V7Ga in I4/mmm
functional: PBEsol
bulk modulus: 188 GPa

Ta4Os in R-3m
functional: r²SCAN
bulk modulus: 246 GPa

AgIn8As7S32 in P1
functional: r²SCAN+rVV10
bulk modulus: 21 GPa

Lu3Ru2Cd in P4/mmm
functional: r²SCAN+rVV10
bulk modulus: 100 GPa

CsErCdTe3 in Cmcm
functional: r²SCAN
bulk modulus: 20 GPa

CuSn2 in Fm-3m
functional: r²SCAN
bulk modulus: 72 GPa

Ce2WC2 in P42/mnm
functional: r²SCAN
bulk modulus: 123 GPa

Ag2AlBS4 in I-4
functional: r²SCAN+rVV10
bulk modulus: 86 GPa